First-principles data

Calculations on a Zn vacancy (V_Zn) in chalcopyrite ZnSiSb2 with r2SCAN+rVV10 with HSE06 band edges yield an acceptor level (0/1−) above E_v of 0.01 eV, an acceptor level (0/1−) below E_c of 1.16 eV, a double acceptor level (1−/2−) above E_v of 0.06 eV and a double acceptor level (1−/2−) below E_c of 1.12 eV. Calculations on C on P's site next to C on P's site in zinc-blende InP (space group F-43m) with r2SCAN meta-GGA (remark: at or just beyond a band edge in HSE06) yield a transition level (4+/2+) above E_v of -0.39 eV.